Relaxed structures from a DFT study of C on Si's site near the interface of SiO2 on the polar faces of 4H-SiC

They can include metastable forms and reference structures, such as a clean host or a free molecule. Learned potentials proposed many of the starting structures, and made any amorphous part.

A periodic cell (C92H8O63Si119), relaxed in r2SCAN:
282
Lattice="11.0972 0 0 -0.4268 11.089 0 -0.8096 0.6209 25.9901" pbc="T T T"
C 4.048 4.662 0.508
C 7.954 1.097 0.719
C 4.927 1.659 0.654
C 1.884 2.425 0.746
C 6.113 6.906 0.716
C 3.158 7.666 0.654
C 8.27 9.068 0.713
C 2.318 10.601 0.746
C 10.836 0.177 0.753
C 9.997 3.116 0.777
C 7.012 3.923 0.779
C 0.205 8.416 0.772
C 5.294 9.854 0.778
C 9.067 6.127 0.88
C 1.022 5.408 1.03
Si 10.795 6.667 1.093
Si 3.621 2.926 1.235
Si 2.797 5.91 1.225
Si 6.586 2.213 1.349
Si 0.596 3.631 1.337
Si 5.729 5.166 1.303
Si 4.861 8.13 1.345
Si 7.028 10.365 1.257
Si 1.453 0.704 1.369
Si 8.721 4.374 1.374
Si 7.803 7.375 1.37
Si 1.896 8.872 1.36
Si 9.978 9.56 1.373
Si 4.027 11.077 1.364
Si 9.622 1.422 1.484
C 6.592 2.182 3.235
C 3.62 2.925 3.162
C 0.622 3.634 3.244
C 5.729 5.141 3.202
C 2.783 5.875 3.168
C -0.193 6.595 3.225
C 7.856 7.358 3.247
C 4.878 8.109 3.228
C 1.911 8.84 3.238
C 9.999 9.558 3.249
C 7.03 10.349 3.184
C 4.032 11.064 3.242
C 1.468 0.696 3.25
C 9.597 1.424 3.319
C 8.73 4.388 3.251
Si 5.309 3.415 3.845
Si 2.341 4.15 3.822
Si 10.452 4.883 3.849
Si 4.471 6.377 3.846
Si 1.498 7.098 3.829
Si 9.589 7.822 3.838
Si 6.589 8.61 3.845
Si 6.169 0.46 3.86
Si 3.182 1.205 3.855
Si 0.209 1.923 3.907
Si 8.297 2.668 3.885
Si 7.441 5.625 3.854
Si 3.607 9.338 3.874
Si 0.617 10.054 3.876
Si 8.723 10.783 3.889
C 5.313 3.403 5.746
C 2.345 4.145 5.733
C 10.447 4.874 5.747
C 7.443 5.617 5.746
C 4.463 6.368 5.743
C 1.495 7.096 5.738
C 9.592 7.824 5.744
C 6.59 8.594 5.743
C 6.169 0.44 5.754
C 3.184 1.194 5.759
C 0.201 1.919 5.785
C 8.297 2.654 5.766
C 3.609 9.327 5.766
C 0.623 10.053 5.77
C 8.724 10.778 5.772
Si 1.481 0.69 6.401
Si 9.579 1.417 6.382
Si 6.587 2.159 6.378
Si 3.613 2.913 6.388
Si 0.638 3.651 6.372
Si 8.733 4.383 6.364
Si 5.735 5.131 6.367
Si 2.764 5.866 6.379
Si -0.213 6.598 6.358
Si 7.87 7.349 6.353
Si 4.888 8.092 6.381
Si 1.907 8.818 6.387
Si 10.012 9.55 6.386
Si 7.016 10.302 6.398
Si 4.037 11.048 6.393
C 8.735 4.372 8.246
C -0.211 6.596 8.241
C 7.867 7.348 8.234
C 1.479 0.686 8.292
C 9.579 1.406 8.257
C 6.583 2.142 8.263
C 3.614 2.901 8.288
C 0.644 3.643 8.255
C 5.73 5.126 8.25
C 2.76 5.857 8.28
C 4.888 8.081 8.274
C 1.907 8.812 8.28
C 10.012 9.549 8.276
C 7.016 10.297 8.29
C 4.035 11.037 8.291
Si 6.997 3.872 8.842
Si 9.165 6.127 8.826
Si 7.877 0.933 8.92
Si 4.884 1.667 8.944
Si 1.91 2.415 8.927
Si 10.041 3.12 8.852
Si 4.035 4.622 8.922
Si 1.053 5.36 8.91
Si 6.168 6.846 8.892
Si 3.189 7.58 8.92
Si 0.198 8.314 8.9
Si 8.299 9.059 8.903
Si 5.31 9.8 8.928
Si 2.331 10.537 8.919
Si -0.664 11.279 8.909
C 10.052 3.101 10.716
C 6.987 3.855 10.695
C 9.162 6.125 10.678
C 7.88 0.929 10.833
C 1.908 2.415 10.836
C 4.038 4.615 10.832
C 1.052 5.348 10.823
C 6.167 6.837 10.791
C 3.193 7.574 10.827
C 0.194 8.302 10.794
C 8.297 9.051 10.799
C 5.31 9.792 10.834
C 2.326 10.531 10.809
C -0.667 11.28 10.804
C 4.881 1.657 10.875
Si 8.734 4.36 11.112
Si 1.472 0.68 11.421
Si 5.772 5.098 11.398
Si -0.257 6.566 11.401
Si 7.883 7.304 11.394
Si 1.896 8.804 11.427
Si 10.013 9.548 11.403
Si 7.023 10.284 11.447
Si 9.588 1.43 11.463
Si 6.607 2.169 11.46
Si 3.601 2.903 11.509
Si 0.603 3.626 11.464
Si 2.765 5.849 11.462
Si 4.901 8.066 11.472
Si 4.019 11.004 11.489
C 8.739 4.337 12.838
C 1.475 0.674 13.283
C 5.815 5.077 13.281
C -0.285 6.531 13.303
C 7.901 7.269 13.291
C 1.878 8.794 13.304
C 10.015 9.556 13.274
C 7.023 10.275 13.336
C 9.584 1.449 13.449
C 6.62 2.172 13.397
C 0.564 3.621 13.421
C 2.784 5.857 13.369
C 4.918 8.053 13.418
C 4.015 10.978 13.413
C 3.582 2.913 13.477
Si 7.637 5.437 13.811
Si 8.356 2.877 13.897
Si 10.196 4.791 13.864
Si 4.555 6.295 13.936
Si 1.419 7.069 13.905
Si 9.597 7.811 13.854
Si 0.615 10.039 13.898
Si 8.728 10.771 13.949
Si 6.168 0.418 13.967
Si 3.158 1.139 13.991
Si 0.226 1.868 14.015
Si 5.348 3.408 13.975
Si 2.25 4.188 14.044
Si 6.662 8.522 13.973
Si 3.555 9.212 14.049
C 8.719 4.407 15.164
H 1.252 7.142 15.351
O 9.543 7.933 15.486
O 0.66 10.188 15.547
O 6.056 0.384 15.582
O 2.943 1.001 15.628
O 5.513 3.615 15.609
O 4.797 6.157 15.568
O 6.989 8.547 15.608
O 8.732 10.501 15.583
O 0.426 1.639 15.68
O 2.004 4.457 15.661
O 3.324 8.932 15.671
Si 8.488 8.986 16.145
H 8.699 4.447 16.25
Si 1.515 0.511 16.257
Si 5.193 4.906 16.534
Si 6.227 0.678 17.143
H 10.399 1.695 17.094
Si 2.404 5.111 17.093
O 2.431 6.724 17.09
Si 3.068 8.218 17.122
O 7.446 1.719 17.311
O 3.886 4.563 17.423
O 4.889 1.376 17.745
O 6.287 5.262 17.665
O 8.76 8.896 17.713
O 4.524 8.14 17.809
O 10.011 1.435 17.942
O 6.096 10.337 17.858
O 1.166 11.426 17.865
O 2.07 9.052 18.09
O 1.496 4.541 18.303
Si 8.605 2.054 18.385
O 8.719 3.675 18.531
Si 5.585 9.01 18.644
O 8.954 6.387 18.676
Si 8.388 7.893 18.922
O 6.776 7.987 19.031
Si 1.461 10.256 18.985
Si 4.575 2.16 19.13
O 3.013 2.548 19.229
Si 5.901 4.989 19.258
O 5.513 3.428 19.381
Si 8.716 4.988 19.481
Si 1.895 3.639 19.602
O 8.165 1.312 19.759
H 4.851 5.871 19.755
O 0.109 9.879 19.797
O 4.887 9.521 19.998
O 0.546 2.891 20.1
O 7.248 5.163 20.143
O 2.525 10.629 20.17
O 4.982 1.128 20.298
O 9.042 8.456 20.272
O 9.826 4.758 20.63
Si 4.073 10.728 20.676
O 2.441 4.59 20.829
Si 10.066 9.527 20.896
Si -0.484 3.463 21.221
Si 8.671 1.039 21.265
O 9.226 10.836 21.348
O 9.562 2.338 21.673
O 0.976 6.551 21.813
O 7.351 0.866 22.205
Si 1.663 5.115 22.157
O -0.412 8.779 22.214
O 4.502 10.642 22.237
O 0.471 4.021 22.419
Si 0.132 7.421 22.878
Si 5.622 11.481 23.074
O 9.915 6.432 23.306
O 2.553 5.41 23.474
O 5.255 1.545 23.851
O 8.844 4.594 24.043
C 9.944 5.378 24.104
O 1.101 7.744 24.142
O 2.675 1.549 24.344
O 9.753 2.119 24.303
O 4.178 3.697 24.26
O 5.065 6.014 24.319
O 3.905 8.194 24.287
O 6.72 8.196 24.347
O 2.235 10.044 24.291
O 8.694 10.44 24.345
O 6.149 10.587 24.298
O -0.021 11.342 24.317
Si 3.688 5.166 24.609
Si 4.108 2.194 24.762
O -0.188 5.087 24.795
Si 5.304 7.533 24.843
Si 2.391 8.519 24.789
Si 10.037 0.615 24.882
Si 7.34 9.657 24.856
Si 1.48 11.327 24.889
Si 8.808 3.208 25.049
O 7.447 2.224 25.305
H 1.007 3.046 25.64
H 6.228 4.532 25.675
O 9.015 7.092 25.655
H -0.598 9.101 25.669
H 4.444 10.469 25.675

A periodic cell (C92H8O63Si119, charge +1, net moment 1 μB), relaxed in r2SCAN:
282
Lattice="11.0972 0 0 -0.4268 11.089 0 -0.8096 0.6209 25.9901" pbc="T T T"
O 1.832 5.484 0.018
C 0.495 5.368 0.303
C 4.198 4.655 0.503
C 4.926 1.661 0.639
C 3.271 7.741 0.617
C 10.865 0.143 0.747
C 1.868 2.488 0.693
C 9.9 3.007 0.702
C 6.185 6.886 0.706
C 8.3 9.059 0.718
C 2.322 10.628 0.743
C 7.924 0.982 0.786
C 7.048 3.876 0.769
C 9.161 6.06 0.822
C 0.213 8.325 0.806
C 5.336 9.861 0.804
Si 3.003 5.955 1.087
Si 3.637 2.953 1.213
Si 0.456 3.584 1.217
Si 5.813 5.136 1.299
Si 7.855 7.354 1.336
Si 1.936 8.877 1.333
Si 7.041 10.316 1.339
Si 1.46 0.731 1.358
Si 6.584 2.174 1.356
Si 8.717 4.294 1.374
Si 4.941 8.145 1.352
Si 10.002 9.546 1.383
Si 4.045 11.08 1.36
Si 9.603 1.339 1.475
Si -0.293 6.672 1.468
C 2.763 5.883 3.035
C 3.624 2.929 3.135
C 0.599 3.675 3.134
C 1.476 0.716 3.235
C 6.595 2.167 3.237
C 8.736 4.372 3.247
C 5.75 5.133 3.192
C 7.898 7.335 3.222
C 4.904 8.102 3.224
C 1.923 8.846 3.215
C 7.045 10.321 3.23
C 4.042 11.064 3.237
C 9.606 1.415 3.31
C -0.21 6.6 3.28
C 10.016 9.554 3.257
Si 2.335 4.161 3.746
Si 3.192 1.211 3.844
Si 5.314 3.411 3.837
Si 4.469 6.366 3.805
Si 1.52 7.109 3.818
Si 6.175 0.448 3.874
Si 0.212 1.943 3.873
Si 8.299 2.651 3.885
Si 10.44 4.866 3.867
Si 7.451 5.613 3.856
Si 9.588 7.841 3.893
Si 6.611 8.585 3.859
Si 3.623 9.337 3.866
Si 0.633 10.067 3.87
Si 8.738 10.777 3.907
C 3.19 1.196 5.745
C 5.315 3.4 5.733
C 2.338 4.151 5.679
C 10.448 4.87 5.744
C 7.451 5.615 5.742
C 4.456 6.36 5.709
C 1.503 7.095 5.717
C 6.602 8.577 5.746
C 6.175 0.434 5.758
C 0.207 1.933 5.757
C 8.3 2.65 5.762
C 9.594 7.829 5.765
C 3.617 9.325 5.755
C 0.632 10.056 5.761
C 8.735 10.778 5.779
Si 1.487 0.698 6.389
Si 9.588 1.421 6.38
Si 6.588 2.156 6.379
Si 3.611 2.917 6.368
Si 0.646 3.654 6.364
Si 8.734 4.378 6.369
Si 5.734 5.128 6.356
Si 2.765 5.861 6.362
Si -0.206 6.596 6.36
Si 7.875 7.342 6.372
Si 4.89 8.083 6.372
Si 1.916 8.82 6.381
Si 10.023 9.555 6.4
Si 7.023 10.296 6.402
Si 4.041 11.047 6.392
C 0.648 3.645 8.244
C 8.736 4.372 8.243
C 5.729 5.128 8.238
C -0.207 6.596 8.236
C 7.868 7.346 8.241
C 1.479 0.689 8.28
C 9.583 1.409 8.251
C 6.584 2.143 8.259
C 3.612 2.905 8.271
C 2.761 5.855 8.264
C 4.889 8.078 8.264
C 1.909 8.811 8.271
C 10.016 9.551 8.279
C 7.018 10.295 8.289
C 4.035 11.037 8.285
Si 6.996 3.873 8.84
Si 9.169 6.126 8.83
Si 7.879 0.933 8.92
Si 4.883 1.668 8.94
Si 1.912 2.416 8.923
Si 10.045 3.121 8.852
Si 4.035 4.622 8.917
Si 1.057 5.359 8.908
Si 6.167 6.844 8.894
Si 3.191 7.578 8.916
Si 0.202 8.313 8.902
Si 8.301 9.06 8.91
Si 5.31 9.798 8.928
Si 2.332 10.538 8.915
Si -0.66 11.282 8.911
C 10.052 3.103 10.713
C 6.984 3.858 10.69
C 9.163 6.127 10.677
C 7.878 0.932 10.829
C 1.906 2.417 10.83
C 4.036 4.616 10.825
C 1.052 5.349 10.818
C 6.164 6.838 10.789
C 3.191 7.574 10.822
C 0.192 8.303 10.79
C 8.294 9.053 10.801
C 5.307 9.793 10.832
C 2.323 10.533 10.803
C -0.669 11.283 10.802
C 4.877 1.66 10.869
Si 8.73 4.363 11.114
Si 1.47 0.684 11.423
Si 5.768 5.1 11.401
Si -0.258 6.568 11.405
Si 7.88 7.306 11.399
Si 1.894 8.806 11.427
Si 10.011 9.551 11.406
Si 9.585 1.433 11.466
Si 6.603 2.172 11.46
Si 3.597 2.907 11.513
Si 0.602 3.628 11.467
Si 2.762 5.85 11.465
Si 4.898 8.068 11.476
Si 7.018 10.287 11.453
Si 4.016 11.007 11.491
C 8.736 4.338 12.837
C 1.471 0.676 13.28
C 5.811 5.08 13.28
C -0.288 6.533 13.303
C 7.897 7.271 13.292
C 1.873 8.796 13.299
C 10.011 9.558 13.273
C 7.016 10.28 13.342
C 9.579 1.451 13.446
C 6.615 2.177 13.391
C 0.56 3.623 13.419
C 2.779 5.857 13.371
C 4.914 8.054 13.42
C 4.01 10.981 13.414
C 3.576 2.916 13.479
Si 7.632 5.438 13.815
Si 8.35 2.88 13.899
Si 10.191 4.794 13.867
Si 4.549 6.296 13.943
Si 1.415 7.073 13.908
Si 9.592 7.814 13.858
Si 0.61 10.042 13.898
Si 6.161 0.428 13.977
Si 3.151 1.142 13.997
Si 0.22 1.87 14.017
Si 5.343 3.411 13.978
Si 6.658 8.525 13.981
Si 8.724 10.774 13.953
Si 2.24 4.192 14.057
Si 3.547 9.213 14.052
C 8.714 4.408 15.165
H 1.248 7.147 15.354
O 9.539 7.938 15.487
O 0.651 10.192 15.545
O 6.04 0.434 15.59
O 2.931 1.002 15.631
O 5.51 3.615 15.608
O 4.786 6.151 15.571
O 6.988 8.552 15.612
O 8.731 10.505 15.585
O 0.416 1.642 15.678
O 1.976 4.462 15.672
O 3.303 8.93 15.667
Si 8.488 8.991 16.154
Si 1.502 0.513 16.262
H 8.693 4.448 16.252
Si 5.177 4.899 16.542
H 10.373 1.729 17.106
Si 2.384 5.105 17.113
O 2.421 6.72 17.096
Si 3.053 8.217 17.123
Si 6.201 0.718 17.159
O 7.42 1.759 17.342
O 3.866 4.543 17.418
O 6.265 5.258 17.675
O 8.767 8.903 17.721
O 4.857 1.406 17.768
O 4.517 8.146 17.787
O 6.075 10.362 17.844
O 1.145 11.426 17.869
O 9.99 1.466 17.954
O 2.053 9.051 18.09
O 1.486 4.556 18.343
Si 8.587 2.081 18.415
O 8.711 3.697 18.596
Si 5.573 9.025 18.619
O 8.945 6.405 18.718
Si 8.377 7.912 18.937
O 6.764 8.009 19.017
Si 1.44 10.253 18.987
Si 4.537 2.183 19.161
O 2.973 2.574 19.297
Si 5.869 5.007 19.272
O 5.476 3.449 19.416
Si 8.688 5.017 19.537
Si 1.851 3.668 19.664
H 4.81 5.896 19.741
O 8.151 1.312 19.777
O 0.092 9.877 19.811
O 4.86 9.526 19.966
O 0.493 2.957 20.189
O 7.206 5.2 20.163
O 2.5 10.627 20.174
O 4.951 1.136 20.315
O 9.007 8.491 20.296
O 9.775 4.813 20.716
Si 4.053 10.725 20.659
O 2.379 4.617 20.907
Si 10.042 9.553 20.911
Si 8.649 1.06 21.287
Si -0.547 3.517 21.318
O 9.222 10.867 21.381
O 9.508 2.367 21.709
O 0.892 6.545 21.901
O 7.325 0.863 22.221
Si 1.603 5.113 22.243
O -0.443 8.808 22.248
O 4.497 10.598 22.213
O 0.398 4.052 22.55
Si 0.283 7.575 22.956
Si 5.592 11.45 23.057
O 2.522 5.398 23.55
O 5.175 1.475 23.839
O -0.742 6.644 23.957
O 1.402 8.038 23.984
O 8.14 4.275 24.095
O 4.286 3.724 24.237
O 9.672 2.022 24.293
O 5.075 6.072 24.262
O 4.11 8.368 24.277
O 2.486 10.274 24.349
O 6.143 10.554 24.276
O 0.016 11.292 24.317
O 2.591 1.723 24.372
O 6.836 8.188 24.359
O 8.745 10.367 24.35
Si 3.75 5.175 24.595
Si 4.101 2.23 24.74
Si 5.404 7.548 24.824
Si 2.62 8.725 24.768
Si 7.352 9.682 24.849
Si 8.554 3.031 24.948
Si 1.513 11.426 24.89
Si 9.634 11.657 24.867
C 9.947 6.376 25.14
O 7.369 1.893 25.376
O 8.693 6.652 25.359
H 1.03 3.052 25.586
H 6.3 4.49 25.663
H -0.628 8.92 25.7
H 4.54 10.498 25.702

A periodic cell (C92H8O63Si119, charge +1, net moment 1 μB), relaxed in r2SCAN:
282
Lattice="11.0972 0 0 -0.4268 11.089 0 -0.8096 0.6209 25.9901" pbc="T T T"
O 9.843 6.398 0.063
C 4.088 4.652 0.498
C 4.941 1.661 0.645
C 3.179 7.669 0.643
C 10.854 0.171 0.745
C 7.969 1.101 0.721
C 1.901 2.416 0.727
C 6.096 6.9 0.709
C 8.285 9.066 0.713
C 2.342 10.617 0.732
C 10.019 3.112 0.766
C 7.009 3.918 0.776
C 8.878 6.04 0.838
C 0.254 8.425 0.772
C 5.311 9.859 0.775
C 1.137 5.368 0.924
Si 3.633 2.924 1.228
Si 2.851 5.893 1.216
Si 0.636 3.643 1.31
Si 5.728 5.157 1.311
Si 0.019 6.703 1.297
Si 4.857 8.144 1.346
Si 7.037 10.376 1.265
Si 1.471 0.708 1.363
Si 6.586 2.196 1.358
Si 8.707 4.253 1.422
Si 7.72 7.435 1.398
Si 1.949 8.904 1.353
Si 9.996 9.563 1.377
Si 4.044 11.086 1.363
Si 9.643 1.413 1.482
C 1.472 0.705 3.242
C 6.592 2.184 3.236
C 3.623 2.93 3.154
C 0.626 3.648 3.218
C 5.728 5.145 3.201
C 2.792 5.886 3.158
C -0.268 6.616 3.161
C 4.877 8.117 3.225
C 1.911 8.849 3.227
C 10.002 9.567 3.245
C 7.035 10.356 3.184
C 4.035 11.069 3.239
C 9.603 1.429 3.314
C 8.723 4.381 3.269
C 7.849 7.363 3.252
Si 2.346 4.159 3.816
Si 10.451 4.877 3.847
Si 1.5 7.109 3.82
Si 6.167 0.464 3.868
Si 3.185 1.212 3.856
Si 0.216 1.937 3.903
Si 8.294 2.651 3.902
Si 5.306 3.418 3.851
Si 7.427 5.625 3.867
Si 4.466 6.385 3.856
Si 9.572 7.851 3.86
Si 6.576 8.627 3.858
Si 3.608 9.346 3.881
Si 0.621 10.069 3.878
Si 8.727 10.793 3.895
C 5.312 3.408 5.745
C 2.344 4.15 5.723
C 10.444 4.884 5.732
C 7.441 5.623 5.745
C 4.461 6.375 5.743
C 1.479 7.098 5.716
C 9.585 7.834 5.743
C 6.588 8.599 5.744
C 6.168 0.445 5.754
C 3.184 1.199 5.755
C 0.201 1.928 5.778
C 8.296 2.657 5.77
C 3.606 9.331 5.764
C 0.62 10.061 5.765
C 8.724 10.785 5.77
Si 1.48 0.699 6.403
Si 9.583 1.422 6.389
Si 6.583 2.163 6.387
Si 3.611 2.918 6.39
Si 0.639 3.658 6.372
Si 8.732 4.388 6.368
Si 5.73 5.136 6.375
Si 2.759 5.869 6.376
Si -0.222 6.604 6.362
Si 7.866 7.356 6.364
Si 4.884 8.097 6.389
Si 1.901 8.825 6.385
Si 10.01 9.559 6.394
Si 7.016 10.31 6.405
Si 4.035 11.054 6.399
C 0.641 3.65 8.249
C 8.734 4.378 8.241
C 5.728 5.131 8.249
C -0.215 6.601 8.235
C 7.863 7.353 8.235
C 1.477 0.691 8.288
C 9.578 1.411 8.256
C 6.581 2.147 8.263
C 3.612 2.906 8.284
C 2.756 5.864 8.271
C 4.887 8.087 8.273
C 1.904 8.814 8.272
C 10.01 9.554 8.275
C 7.015 10.302 8.29
C 4.033 11.042 8.289
Si 6.994 3.877 8.845
Si 9.162 6.132 8.83
Si 7.875 0.938 8.925
Si 4.881 1.672 8.948
Si 1.907 2.421 8.928
Si 10.04 3.125 8.855
Si 4.031 4.628 8.923
Si 1.051 5.365 8.911
Si 6.164 6.851 8.897
Si 3.186 7.585 8.921
Si 0.196 8.319 8.902
Si 8.297 9.065 8.908
Si 5.308 9.806 8.933
Si 2.328 10.541 8.919
Si -0.665 11.284 8.913
C 10.05 3.105 10.714
C 6.985 3.859 10.693
C 9.161 6.129 10.676
C 7.878 0.934 10.832
C 1.905 2.42 10.833
C 4.036 4.62 10.828
C 1.05 5.353 10.819
C 6.165 6.841 10.79
C 3.191 7.579 10.823
C 0.192 8.306 10.791
C 8.295 9.055 10.799
C 5.308 9.797 10.833
C 2.323 10.534 10.805
C -0.669 11.285 10.803
C 4.879 1.661 10.872
Si 8.732 4.364 11.115
Si 1.47 0.685 11.422
Si 5.77 5.102 11.4
Si -0.258 6.57 11.403
Si 7.881 7.308 11.397
Si 1.895 8.809 11.428
Si 10.012 9.552 11.406
Si 9.586 1.435 11.467
Si 6.605 2.173 11.463
Si 3.599 2.908 11.511
Si 0.601 3.63 11.466
Si 2.763 5.854 11.462
Si 4.899 8.07 11.474
Si 7.021 10.288 11.451
Si 4.016 11.008 11.49
C 8.738 4.34 12.838
C 1.474 0.677 13.281
C 5.814 5.081 13.279
C -0.286 6.535 13.301
C 7.9 7.272 13.29
C 1.877 8.798 13.301
C 10.013 9.56 13.273
C 7.021 10.278 13.336
C 9.582 1.452 13.449
C 6.618 2.175 13.396
C 0.563 3.625 13.419
C 2.782 5.861 13.366
C 4.917 8.056 13.416
C 4.012 10.982 13.409
C 3.581 2.916 13.473
Si 7.635 5.44 13.812
Si 8.354 2.881 13.899
Si 10.195 4.795 13.865
Si 4.554 6.299 13.937
Si 1.417 7.073 13.905
Si 9.596 7.814 13.854
Si 0.614 10.042 13.897
Si 6.165 0.421 13.966
Si 3.156 1.143 13.991
Si 0.224 1.871 14.016
Si 5.346 3.411 13.975
Si 2.248 4.192 14.042
Si 6.661 8.525 13.975
Si 3.554 9.216 14.047
Si 8.727 10.774 13.952
C 8.718 4.41 15.164
H 1.249 7.146 15.351
O 9.543 7.934 15.484
O 0.66 10.192 15.545
O 6.046 0.385 15.579
O 2.941 1.005 15.626
O 5.511 3.618 15.607
O 4.798 6.161 15.566
O 6.989 8.547 15.608
O 8.732 10.501 15.585
O 0.424 1.642 15.679
O 2.004 4.46 15.657
O 3.325 8.937 15.667
Si 8.489 8.985 16.147
H 8.699 4.45 16.25
Si 1.513 0.514 16.256
Si 5.193 4.909 16.534
Si 6.223 0.672 17.14
H 10.395 1.683 17.098
Si 2.404 5.115 17.088
O 2.431 6.727 17.082
Si 3.069 8.22 17.118
O 7.437 1.721 17.303
O 3.886 4.566 17.421
O 6.288 5.264 17.664
O 8.764 8.887 17.715
O 4.885 1.357 17.755
O 4.523 8.14 17.808
O 6.106 10.33 17.848
O 10 1.415 17.94
O 1.16 11.427 17.864
O 2.068 9.052 18.083
O 1.494 4.547 18.297
Si 8.597 2.043 18.378
O 8.723 3.661 18.54
Si 5.591 9.007 18.636
O 8.957 6.371 18.677
Si 8.39 7.877 18.918
O 6.778 7.981 19.032
Si 1.456 10.253 18.977
Si 4.575 2.158 19.131
O 3.015 2.555 19.228
Si 5.902 4.985 19.255
O 5.519 3.422 19.373
Si 8.715 4.976 19.485
Si 1.891 3.64 19.589
O 8.149 1.294 19.75
H 4.85 5.863 19.758
O 0.109 9.87 19.798
O 4.896 9.528 19.99
O 0.541 2.881 20.072
O 7.247 5.156 20.147
O 2.519 10.625 20.164
O 4.972 1.134 20.312
O 9.05 8.428 20.274
O 9.818 4.74 20.646
Si 4.066 10.726 20.662
O 2.423 4.595 20.826
Si 10.064 9.512 20.888
Si 8.665 1.018 21.247
Si -0.485 3.433 21.203
O 9.212 10.811 21.345
O 9.562 2.309 21.663
O 0.91 6.503 21.858
O 7.351 0.846 22.204
Si 1.643 5.08 22.164
O -0.418 8.778 22.224
O 4.486 10.629 22.23
O 0.478 3.96 22.41
Si 0.1 7.419 22.899
Si 5.614 11.462 23.049
O 9.828 6.508 23.392
O 2.552 5.385 23.476
O 5.269 1.521 23.857
O 8.743 4.623 24.059
C 9.883 5.367 24.072
O 1.098 7.745 24.148
O 2.686 1.562 24.334
O 9.74 2.126 24.298
O 4.225 3.696 24.255
O 5.079 6.018 24.31
O 3.92 8.205 24.274
O 2.241 10.048 24.283
O 6.134 10.549 24.274
O -0.014 11.351 24.312
O 6.77 8.165 24.39
O 8.701 10.439 24.355
Si 3.704 5.156 24.593
Si 4.126 2.192 24.748
O -0.227 4.998 24.671
Si 5.308 7.534 24.828
Si 2.398 8.521 24.772
Si 7.339 9.669 24.849
Si 10.045 0.626 24.871
Si 1.494 11.338 24.871
Si 8.79 3.214 25.034
O 7.435 2.231 25.311
H 1.029 3.035 25.621
H 6.233 4.522 25.673
H -0.562 9.035 25.668
H 4.458 10.476 25.672
